compound	case	functional	remark	result
OH-terminated a-Al₂O₃ (rearranged) after substitution of Cl for 0.9 OH per nm²	reaction OH(surface) + 1/2 Cl2(g) → Cl(surface) + 1/2 O2(g) + 1/2 H2(g), cell area 1.11 nm²	RPBE//r2SCAN+rVV10	not checked against measurements; one patch of a glass that a learned potential made	average reaction energy from zero to this coverage 1.15 eV
rearranged form of bare β-Ga2O3(010), after replacing 2.9 O per nm² by 2 Br each	reaction O(surface) + 2 HBr(g) → 2 Br(surface) + H2O(g), 1.37 nm² cell	rev-vdW-DF2//r2SCAN+rVV10	not checked against measurements; a rebuilt layer, which a real surface needn't reach	average reaction energy from zero to this coverage -2.41 eV; mean ΔE_rxn from 0.7 nm⁻² up to this coverage -2.23 eV
initially clean bixbyite Y₂O₃(111) after adsorption of 1.5 HCl/nm²	reaction HCl(g) → HCl(surface, split or whole), cell area 1.94 nm²	(RPA+rSE)@PBEsol//r2SCAN+rVV10	not checked against measurements; rSE may overbind here	average reaction energy from zero to this coverage -3.17 eV
initially clean Ge(100)-p(2×2) with buckled dimers after adsorption of 4.7 F atoms per nm²	reaction F(g) → F(surface), cell area 1.28 nm²	r2SCAN+rVV10	this method missed its lab check on metals	average reaction energy from zero to this coverage -4.63 eV
Si₀.₅Ge₀.₅(100)-(2×1), with one H on each dimer atom, after replacing 6.5 H per nm² by I	reaction H(surface) + HI(g) → I(surface) + H2(g), cell area 1.23 nm²	HSE06//r2SCAN+rVV10	r2SCAN+rVV10 missed its lab check on metals; one random arrangement of the alloy	average reaction energy from zero to this coverage -0.56 eV; mean ΔE_rxn from 4.9 nm⁻² up to this coverage -0.24 eV
initially bare (101̄0)-oriented GaN after a surface uptake of 6.1 × 10¹⁴ HCl/cm²	reaction HCl(g) → HCl(surface, split or whole), cell area 0.99 nm²	HSE06//r2SCAN+rVV10	not checked against measurements	average reaction energy from zero to this coverage -2.77 eV; mean ΔE_rxn from 4.1 nm⁻² up to this coverage -2.28 eV
initially unpassivated RuAl(110) with sulfur adsorbed to an areal density of 4.0 atoms/nm²	reaction S(g) → S(surface), cell area 1.00 nm²	RPBE//r2SCAN+rVV10	r2SCAN+rVV10 missed its lab check; r2SCAN+rVV10's magnetism here may be an artefact	average reaction energy from zero to this coverage -4.85 eV
Cl-passivated Si(111) (one Cl per top Si atom) in which 5.2 Cl/nm² have been swapped for F	reaction Cl(surface) + HF(g) → F(surface) + HCl(g), cell area 1.15 nm²	HSE06//r2SCAN+rVV10	r2SCAN+rVV10 missed its lab check on metals	average reaction energy from zero to this coverage -0.22 eV; mean ΔE_rxn from 2.6 nm⁻² up to this coverage -0.20 eV
initially bare CoSi2(111), ending in a Si-Co-Si trilayer, after adsorbing 8.2 F per nm²	reaction 1/2 F2(g) → F(surface), 1.10 nm² cell	r2SCAN+rVV10	not checked against measurements	average reaction energy from zero to this coverage -4.45 eV; mean ΔE_rxn from 3.6 nm⁻² up to this coverage -4.70 eV
Au(100) + 0.7 Br/nm² (adsorbed on the bare surface)	reaction Br(g) → Br(surface), cell area 1.34 nm²	r2SCAN+rVV10	this method missed its lab check	average reaction energy from zero to this coverage -2.71 eV
initially bare MgO(100) with 11.4 O per nm² removed and 2 F put in place of each	reaction O(surface) + 2 HF(g) → 2 F(surface) + H2O(g), cell area 1.41 nm²	HSE06//r2SCAN+rVV10	not checked against measurements; a rebuilt layer, which a real surface needn't reach; the slab may be too thin	average reaction energy from zero to this coverage -2.05 eV; mean ΔE_rxn from 8.5 nm⁻² up to this coverage -1.59 eV
rearranged form of bare C54-TiSi2(001), after adsorbing 5.1 Cl per nm²	reaction HCl(g) → Cl(surface) + 1/2 H2(g), cell area 1.57 nm²	RPBE//r2SCAN+rVV10	not checked against measurements; a rebuilt layer, which a real surface needn't reach	average reaction energy from zero to this coverage -1.40 eV
Cu(110) + 8.4 N/nm² (adsorbed on the bare surface)	reaction 1/2 N2(g) → N(surface), cell area 0.72 nm²	RPBE//r2SCAN+rVV10	r2SCAN+rVV10 missed its lab check; a rebuilt layer, which a real surface needn't reach	average reaction energy from zero to this coverage 1.08 eV; mean ΔE_rxn from 5.6 nm⁻² up to this coverage 1.24 eV
Al(100) + 0.8 O/nm² (adsorbed on the bare surface)	reaction 1/2 O2(g) → O(surface), cell area 1.27 nm²	RPBE//r2SCAN+rVV10	r2SCAN+rVV10 missed its lab check; a rebuilt layer, which a real surface needn't reach	average reaction energy from zero to this coverage -3.69 eV
initially bare NiAl(110), after adsorbing 17.3 Cl per nm²	reaction HCl(g) → Cl(surface) + 1/2 H2(g), 0.92 nm² cell	r2SCAN+rVV10	this method missed its lab check; a rebuilt layer, which a real surface needn't reach	average reaction energy from zero to this coverage -1.03 eV
rearranged form of amorphous Si3N4 with F and NH, after replacing 5.2 N per nm² by 3 F each	reaction N(surface) + 3/2 F2(g) → 3 F(surface) + 1/2 N2(g), cell area 1.16 nm²	rev-vdW-DF2//r2SCAN+rVV10	not checked against measurements; a rebuilt layer, which a real surface needn't reach; its edge-sharing tetrahedra may be unusually reactive; one patch of a glass that a learned potential made	average reaction energy from zero to this coverage -10.37 eV